r²SCAN gives CuZn3Te4 (space group P-43m) (+2% biaxial strain in the (110) plane) (remark: doubtful: the k-mesh, or the interpolation on it, may be too coarse) a DOS within ~0.2 eV of E_F of 0.491 states/eV per atom.
PBEsol gives monoclinic CoNb (space group P2/m, no. 10) a DOS within ~0.2 eV of E_F of 1.187 states/eV per atom.
r²SCAN gives tetragonal GeLaZn (space group P4/nmm, no. 129) a DOS within ~0.2 eV of E_F of 0.887 states/eV per atom, a direction-averaged Drude plasma frequency of 3.315 eV, an in-plane Drude plasma frequency of 3.865 eV, a Drude plasma energy ħω_p along the c axis of 1.757 eV, a ρ × λ (directional average) of 16.60 10⁻¹⁶ Ω m² and a ρλ figure of merit for basal-plane transport of 13.06 10⁻¹⁶ Ω m².
vdW-DF2 predicts that rhombohedral CSi3 (space group R3m, no. 160) (under 7.5 GPa) has a DOS within ~0.2 eV of E_F of 0.115 states/eV per atom.
rVV10 gives monoclinic Ge2STe3 (space group Cm, no. 8) (+1.6% isotropic strain within the (001) plane) (remark: doubtful: it relaxed to a cell whose proportions differ from the given one's by over 8%) a DOS within ~0.2 eV of E_F of 0.410 states/eV per atom, a total energy per atom referenced to zero strain of 2.321 meV atom⁻¹ and an average in-plane normal stress (+ tensile, − compressive) of 0.710 GPa.
optB86b-vdW predicts that orthorhombic PSeTa (space group Immm, no. 71) has a DOS within ~0.2 eV of E_F of 0.395 states/eV per atom.
HISS predicts that Ti4TaMo3Al2 (space group P4mm) has a DOS within ~0.2 eV of E_F of 0.522 states/eV per atom.
PBEsol predicts that tetragonal SbScTe (space group P4/nmm, no. 129) has a DOS within ~0.2 eV of E_F of 0.450 states/eV per atom, a direction-averaged Drude plasma frequency of 4.823 eV, an in-plane Drude plasma frequency of 5.672 eV, a Drude plasma energy ħω_p along the c axis of 2.329 eV, a ρ × λ (directional average) of 16.07 10⁻¹⁶ Ω m² and a ρλ figure of merit for basal-plane transport of 11.91 10⁻¹⁶ Ω m².
AM05 predicts that trigonal As3HfY2 (space group P-3m1, no. 164) has a DOS within ~0.2 eV of E_F of 0.279 states/eV per atom.
revTPSS gives NiAs-type PtSn a DOS within ~0.2 eV of E_F of 0.359 states/eV per atom and an average Fermi velocity of 9.999 10⁵ m/s.
optPBE-vdW gives LaYGa2 (space group Amm2) a DOS within ~0.2 eV of E_F of 0.798 states/eV per atom and an average Fermi velocity of 2.362 10⁵ m/s.
HSEsol+SOC gives hexagonal AlPd2Y (space group P63/mmc, no. 194) a DOS within ~0.2 eV of E_F of 0.506 states/eV per atom.
PBEsol gives tetragonal Au2Mg3Pt (space group P4/mmm, no. 123) a DOS within ~0.2 eV of E_F of 0.294 states/eV per atom, a direction-averaged Drude plasma frequency of 7.497 eV, an in-plane Drude plasma frequency of 7.773 eV, a Drude plasma energy ħω_p along the c axis of 6.913 eV, a ρ × λ (directional average) of 9.887 10⁻¹⁶ Ω m² and a ρλ figure of merit for basal-plane transport of 9.019 10⁻¹⁶ Ω m².
HSE06 predicts that cubic AuCuHfIn (space group F-43m, no. 216) (fixed HfPdCuIn cell) has a DOS within ~0.2 eV of E_F of 0.274 states/eV per atom and an average Fermi velocity of 8.538 10⁵ m/s.
PBEsol gives tetragonal HgTa5 (space group P4/mmm, no. 123) (fixed Zr5Hg cell) a DOS within ~0.2 eV of E_F of 1.135 states/eV per atom.
TM gives tetragonal AgNb5 (space group P4/mmm, no. 123) a DOS within ~0.2 eV of E_F of 1.033 states/eV per atom.
PBEsol gives tetragonal Al2Au2CuTi2Zn (space group P-4m2, no. 115) (fixed Sc2Au2CuZnAl2 cell) a DOS within ~0.2 eV of E_F of 0.704 states/eV per atom.
PBEsol predicts that orthorhombic C4Mo3Ti (space group Cmmm, no. 65) has a DOS within ~0.2 eV of E_F of 0.497 states/eV per atom, a G_VRH of 201.6 GPa, an E_Hill of 504.9 GPa, a ν_VRH of 0.252, an isotropic aggregate V_P of 8.759 km/s and a shear sound speed (polycrystalline) of 5.043 km/s.
PBEsol predicts that rhombohedral Ga2In2N5Ti (space group R3m, no. 160) (fixed In2Ga2AlN5 cell) has a DOS within ~0.2 eV of E_F of 0.272 states/eV per atom, a spin polarization near the Fermi level of -10.49 % and a largest atomic spin magnetic moment of 0.273 μ_B.
LAK gives Ba2ZnCd (space group P4/mmm) a DOS within ~0.2 eV of E_F of 0.801 states/eV per atom and an average Fermi velocity of 5.183 10⁵ m/s.
r²SCAN predicts that Ta6PdSb (space group Pm-3) has a DOS within ~0.2 eV of E_F of 1.365 states/eV per atom.
optB88-vdW gives tetragonal LaPdSiZn2 (space group I4mm, no. 107) a DOS within ~0.2 eV of E_F of 0.401 states/eV per atom.
LDA predicts that tetragonal Cu2InO2ScTe2 (space group P4mm, no. 99) (under 5 GPa) has a DOS within ~0.2 eV of E_F of 0.223 states/eV per atom.
LDA predicts that hexagonal CoP2W (space group P63/mmc, no. 194) has a DOS within ~0.2 eV of E_F of 0.458 states/eV per atom.
PBEsol gives rhombohedral CuFeO6Sr2 (space group R-3, no. 148) (fixed Sr2FeAuO6 cell) a DOS within ~0.2 eV of E_F of 0.618 states/eV per atom, a spin polarization near the Fermi level of -42.51 % and a largest atomic spin magnetic moment of 2.392 μ_B.
r²SCAN predicts that NbTi2C2N (space group P3m1) has a DOS within ~0.2 eV of E_F of 0.322 states/eV per atom, a direction-averaged Drude plasma frequency of 5.140 eV, an in-plane Drude plasma frequency of 5.569 eV, a Drude plasma energy ħω_p along the c axis of 4.149 eV, a ρ × λ (directional average) of 11.41 10⁻¹⁶ Ω m² and a ρλ figure of merit for basal-plane transport of 10.04 10⁻¹⁶ Ω m².
HSE06 predicts that rock salt indium(II) selenide (space group Fm-3m, no. 225) has a DOS within ~0.2 eV of E_F of 0.454 states/eV per atom and an average Fermi velocity of 9.002 10⁵ m/s.
LDA gives tetragonal Sc2TiZn (space group P4/mmm, no. 123) a DOS within ~0.2 eV of E_F of 1.128 states/eV per atom and an average Fermi velocity of 1.961 10⁵ m/s.
HSE12 predicts that β-Cu3Ti (-1.5% axial strain in the [100] direction) has a DOS within ~0.2 eV of E_F of 0.462 states/eV per atom, a total energy per atom referenced to zero strain of 2.362 meV atom⁻¹ and a uniaxial tensile stress (negative in compression) of -3.718 GPa.
OFR2 predicts that WNbCN (space group Pmma) (on the lattice of TaNbCN) has a DOS within ~0.2 eV of E_F of 0.270 states/eV per atom.
r2SCAN+rVV10 gives tetragonal BaGeNiSn2 (space group I4mm, no. 107) (fixed SrNiSn2Ge cell) a DOS within ~0.2 eV of E_F of 0.321 states/eV per atom.
r²SCAN predicts that ThSi2-type barium digermanide has a DOS within ~0.2 eV of E_F of 0.356 states/eV per atom, a ρ × λ (directional average) of 34.10 10⁻¹⁶ Ω m², a ρλ figure of merit for basal-plane transport of 29.73 10⁻¹⁶ Ω m² and a c-axis resistivity scaling figure of merit (ρ_0λ) of 48.29 10⁻¹⁶ Ω m².